Computed values

formula	case	theory	remark	energy of the activated complex (ref. charge-neutral passivated site alone and free NH3) [eV]
Si dangling bond (back-bonded to two Ge and one Si) near the HfO2/SiO2/Si0.75Ge0.25(001) interface with Si0.75Ge0.25 strained to Si	0.6 Å into the Si0.75Ge0.25 from interface 4, the lower (001) face of Si0.75Ge0.25 against SiO2, total charge 0, reaction: Si-H + NH3 → Si-NH2 + H2	r2SCAN+rVV10	one path at one site in one model; the bonds that change differ from those named; an end point may not be fully relaxed; more than one step, with one saddle converged; not checked against measurements	1.32
a Si dangling bond (backed by two C and one N) near the interface of nitrided SiO2 on 4H-SiC(11-20)	0.6 Å into the 4H-SiC from interface 1, total charge 0, reaction: Si-H + NH3 → Si-NH2 + H2	HISS	one path at one site in one model; a lower spin state wasn't relaxed; not checked against measurements	4.98
Si(001)/SiO2 system	Si dangling bond (backed by three Si, a model of the Pb1 centre) near the interface, 0.6 Å into the Si from interface 2, total charge 0, reaction: Si-H + NH3 → Si-NH2 + H2	HSE06	one path at one site in one model; an end point may not be fully relaxed; more than one step, with one saddle converged; not checked against measurements	1.97